First-principles data

V₂FeO₄ (110) in #88, half a layer of Fe termination above V₂O₄
functional: r²SCAN+U
surface energy σ: 1.37 J m-2

YVO₈Se₂ (110) in #39, O termination above O and O, from the bulk band edges
functional: HSE06
conduction band minimum below the vacuum level: 5.72 eV

GaAs, beryllium substitutional on gallium neighboring a carbon substitutional on arsenic (Be_Ga–C_As)
functional: HSE06
remark: shallow levels aren't counted
sole stable charge state q: -2 e

Ga₁₀NiLa₂ (101) in #139, Ga termination above Ga, Ga, Ga and La
functional: r2SCAN
mean in-plane tensile surface stress: 2.4 N/m

monoclinic ZrO2 in P21/c, Mg on Zr's site next to Sc on Zr's site
functional: r2SCAN
E(-/3-) - E_VBM: 0.83 eV

Sr4RhTaO8 in Cmmm, (021) surface, ending in half a plane of Rh over O, from the bulk band edges
functional: r2SCAN
E_vac − E_VBM: 3.83 eV

KZn₂BO₃Cl₂ in #155, beryllium substitutional on boron (Be_B), growth conditions most conducive to defect formation
functional: r²SCAN with HSE06 band edges
remark: further charges may be stable
formation energy in the +1 charge state with the Fermi level at the valence band maximum: 3.09 eV
formation energy in the 0 charge state with the Fermi level at the valence band maximum: 2.21 eV
formation energy in the -1 charge state with the Fermi level at the valence band maximum: 4.29 eV

scheelite-type WBaO₄ in #88, tantalum substitutional on tungsten (Ta_W)
functional: r²SCAN with HSE06 band edges
remark: further charges may be stable
ZPL (e⁻ capture at q = 0): 4.45 eV
lattice relaxation energy for electron capture by the 0 charge state: 1.03 eV
average phonon energy for electron capture in charge state 0: 50 meV
lower-bound estimate of the Huang–Rhys parameter S for electron trapping in charge state 0: 20.6
classical barrier for electron capture by multiphonon emission at a center of charge 0: 2.83 eV
Eem (radiative e⁻ capture, initial charge 0): 3.42 eV

AlGd (001) in #63, half a layer of Al termination above Gd₂Al
functional: r2SCAN
mean in-plane tensile surface stress: 0.3 N/m

Hf(S₁₋ₓSeₓ)₂ (x = 0.2595) in #164, random alloy
functional: HSE06
calculated Eg: 1.63 eV

GaNa₃K₆Sb₄ in #194, magnesium substitutional on gallium (Mg_Ga)
functional: r²SCAN+rVV10 with HSE06 band edges
remark: further charges may be stable
ZPL (e⁻ capture at q = 0): 0.61 eV
lattice relaxation energy for electron capture by the 0 charge state: 0.42 eV
average phonon energy for electron capture in charge state 0: 18 meV
lower-bound estimate of the Huang–Rhys parameter S for electron trapping in charge state 0: 23.4
classical barrier for electron capture by multiphonon emission at a center of charge 0: 0.02 eV

BeMgSi₂P₄ in #82, missing beryllium atom (V_Be), growth conditions most conducive to defect formation
functional: r²SCAN with HSE06 band edges
formation energy in the +4 charge state with the Fermi level at the valence band maximum: 1.06 eV
formation energy in the +3 charge state with the Fermi level at the valence band maximum: 0.93 eV
formation energy in the +2 charge state with the Fermi level at the valence band maximum: 0.91 eV
formation energy in the +1 charge state with the Fermi level at the valence band maximum: 1.54 eV
formation energy in the -1 charge state with the Fermi level at the valence band maximum: 2.82 eV
formation energy in the -2 charge state with the Fermi level at the valence band maximum: 3.97 eV

Ga₉Pd₂Yb₃ (100) in #71, Ga9Pd2Yb3 termination above Ga9Pd2Yb3
functional: r2SCAN
outward displacement of the outermost Pd atoms relative to the slab centre: -0.23 Å

Ru₂HoSiC (100) in #63, Ru2HoSiC termination above Ru2HoSiC
functional: r2SCAN
surface energy σ: 2.30 J m-2

CaSrO₂ in #141, missing calcium atom (V_Ca), growth conditions most conducive to defect formation
functional: r²SCAN with HSE06 band edges
formation energy ΔEf with the Fermi level at the center of the bandgap: 0.20 eV

Ca₃SeS₂ in #164, selenium antisite on the sulfur site (Se_S), growth conditions most conducive to defect formation
functional: r²SCAN with HSE06 band edges
formation energy in the 0 charge state with the Fermi level at the valence band maximum: 0.08 eV

Y₇GdO₁₂ in #24, neutral missing gadolinium atom (V_Gd), under gadolinium-rich conditions
functional: r2SCAN
defect formation energy: 13.49 eV

CdAg₂O₄ in #88, missing oxygen atom (V_O), chemical potential limit: equilibrium with host decomposition phases
functional: r²SCAN with HSE06 band edges
formation energy in the +2 charge state with the Fermi level at the valence band maximum: -0.49 eV
formation energy in the +1 charge state with the Fermi level at the valence band maximum: 0.15 eV
formation energy in the 0 charge state with the Fermi level at the valence band maximum: 1.26 eV
formation energy in the -1 charge state with the Fermi level at the valence band maximum: 3.26 eV
formation energy in the -2 charge state with the Fermi level at the valence band maximum: 6.05 eV

C14 Laves phase Zn₂Mg (0001), half a layer of Mg termination above Zn
functional: r2SCAN
E_vac − EF: 4.09 eV

Cd₂B₂O₅ in #2, germanium substitutional on boron (Ge_B), Wyckoff site 2i, x = 0.33, y = 0.33, z = 0.66
functional: HSE06
E(+/-) - E_VBM: 3.21 eV
E_CBM - E(+/-): 1.14 eV

TlLaGeSe4 in Pbca, Zr on La's site
functional: r²SCAN+rVV10 with HSE06 band edges
zero-phonon transition energy for hole capture by the q = 0 defect: 1.44 eV
reorganization energy for hole capture by the q = 0 defect: 0.20 eV
mean phonon energy Eph for capture of a hole by the 0 charge state: 19 meV
lower bound on the Huang–Rhys factor S for hole capture in charge state 0: 10.9
classical barrier ΔEb for non-radiative hole capture in the 0 charge state: 1.90 eV
free-to-bound emission peak (radiative hole capture, initial q = 0): 1.24 eV

α-quartz GeO₂, diffusion of interstitial nitrogen, charge state +3
functional: HSE06
remark: this method missed its lab check
Em along [0 0 1]: 0.97 eV

K₂ZrB₂O₆ in #166, beryllium substitutional on boron (Be_B)
functional: r²SCAN with HSE06 band edges
remark: further charges may be stable
number of singly occupied orbitals in the 0 charge state: 1
number of singly occupied orbitals in the -1 charge state: 0.00

AgAsTeO₆ in #163, promethium substitutional on silver (Pm_Ag), chemical potential limit: equilibrium with host decomposition phases
functional: r²SCAN with HSE06 band edges
remark: further charges may be stable
formation energy in the +2 charge state with the Fermi level at the valence band maximum: -0.94 eV